Computed values

Crystal, Symmetry, Case, Functional, Remark, Result
interstitial N at the Σ7 (321)[-111] symmetric tilt grain boundary in CsCl-type RuAl, -, with 1.0 solute atoms per square nanometre, PBEsol + Landauer transport, the same calculation in r2SCAN missed its lab check on pure metals' clean boundaries; may not be converged, segregation-induced change in GB specific resistance -0.030 fΩ m²; RA 1.04 fΩ m²; average electron reflection coefficient 58.7 %; Landauer conductance per unit area 0.5647 ×10¹⁵ S/m²
clean m-HfO2(-111) surface with an adsorbed Ta_4 cluster, -, lowest-energy non-flat-lying structure, r2SCAN+rVV10, -, "shortest intracluster Ta–Ta distance 2.55 angstrom; nearest-neighbor distance to a surface O atom 2.12 angstrom; total Bader charge of the cluster 0.98 e; μ_spin(cluster), Hirshfeld 0.2 μB; metal–support adhesion energy of the whole cluster, with the free cluster held in its adsorbed shape (positive if bound) 7.27 eV"
gas-phase dissociative electron attachment e⁻ + SiH2(OEt) → SiH(OEt) + H⁻, -, -, CCSD(T)//ωB97X-D3(BJ), not checked against measurements, thermochemical threshold at 0 K 1.56 eV
vitreous Si4O5N2, -, "reaction Si-O + H2O → Si-OH + H-O of one molecule with one Si-O bond, single typical site: bond length 1.62 Å, Si under attack with 3 O and 1 N neighbors, departing O with 2 Si neighbors and a bond angle of 124°", r2SCAN+rVV10, a learned potential made the glass; the attacked bond doesn't fully break, ZPVE contribution to the reaction energy ΔE_r (w.r.t. the gas-phase reactant and guest-free glass) 0.12 eV
clean Mo(110), -, "B atom (in B2H5; bonded to 3 H and B, and to 2 Mo of the surface) of reacted B2H6 (split into B2H5 (on Mo) and H (on Mo)), θ = 0.89 nm⁻²", r2SCAN on r2SCAN+rVV10 geometries, other products may be lower, "ground-state q_Bader(B) 1.00 e; atoms-in-molecules (AIM) charge on B with the core vacancy present and its charge counted -0.57 e; ΔN_Bader of the adsorbate (core-hole state minus ground state, overestimates charge transfer) 0.87"
beta-Si3N4, P63/m, "Mn on Si's site, in its lowest form at each charge", DD-r2SCAN, not checked against measurements, E(1-/2-) - E_VBM 3.34 eV; pressure coefficient of ε(-1/-2) − E_V 26 meV/GPa; pressure coefficient of E_C − ε(-1/-2) -12 meV/GPa
(101) surface of α-cristobalite SiO2 bearing 2.4 trimethylsiloxy and 2.4 OH groups per square nanometer, -, "O atom (in C5H8O2; bonded to C, and to Si of the surface; accepting an H bond from O) of reacted acetylacetone (enol) (turned into C6H11O2 (with CH3 from the slab, on Si)), θ = 0.61 nm⁻²", r2SCAN ΔSCF on r2SCAN+rVV10 geometries, not checked against measurements; one of several forms of this termination; other products may be lower, shift in oxygen 1s binding energy from that of oxygen bonded to carbon in acetylacetone vapor -0.61 eV; initial-state part of the O 1s shift (relative to O bonded to C in gaseous Hacac) 0.08 eV; final-state (screening) part of the O 1s shift (relative to O bonded to C in gaseous Hacac) -0.69 eV
Co, P63/mmc, "freestanding (11-20) thin film (t = 0.49 nm), 4 atomic layers thick, [1-100] transport direction, T = 300 K", PBEsol, not checked against measurements, conductance per unit width in the ballistic limit 7.28 G₀/nm; specific ballistic conductance G_b/A 1.15 ×10¹⁵ S/m²; Sharvin conductance per unit area relative to the bulk value 1.06; σ/σ_bulk (same constant τ) 1.06; G↑/(G↑ + G↓) in the ballistic limit (↑ = majority spin) 49 %
Si cluster model Si(OH)F2-SiH3 undergoing Si-Si oxidation by aqueous peroxyacetic acid, -, "3 more waters included explicitly, 1 mol dm⁻³ etchant, oxidation proceeds stepwise", ωB97M-V/SMD//B3LYP-D4, this method missed its lab check, "activation free energy at 25 °C (largest rise from the reactants or any earlier minimum) 54.9 kJ/mol; log10 of the Eyring rate constant per bond (s⁻¹) at 25 °C and 1 M etchant 3.2; common logarithm of the per-bond second-order rate constant k_2 in L mol⁻¹ s⁻¹ (Eyring theory, 25 °C, infinite dilution) 3.2"
alpha-Al2O3, R-3c, "interstitial iridium (Ir(i)), charge -1, atom: O with 3 Al at 1.82 to 2.01 Å, 1 Ir at 1.99 Å and 2 O at 2.17 to 2.32 Å, part of the defect", r2SCAN ΔSCF, such values missed their lab check, ΔBE(O 1s) vs. defect-free bulk -1.60 eV; initial-state O 1s binding-energy shift with respect to the pristine crystal -1.09 eV; final-state relaxation contribution to the O 1s BE shift from the perfect-lattice value -0.51 eV
AlF3 adsorbed on Rh(211), -, -, RPBE//rev-vdW-DF2, the same calculation in rev-vdW-DF2 missed its lab check on binding energies, "adsorption Gibbs free energy ΔG_ads(T, p) at T = 200 °C and p = 10 Pa, harmonic approximation 0.32 eV; adsorption Gibbs free energy ΔG_ads(T, p) at T = 300 °C and p = 10 Pa, harmonic approximation 0.56 eV; adsorption Gibbs free energy ΔG_ads(T, p) at T = 400 °C and p = 10 Pa, harmonic approximation 0.79 eV"
"H2S on Si0.5Ge0.5(100)-(2×1):Cl, one Cl on every dimer atom", -, molecularly adsorbed at 0.82 per nm², r2SCAN+rVV10, not checked against measurements; one random arrangement of the alloy, "E_slab+ads − E_slab − E_ads,free -0.17 eV"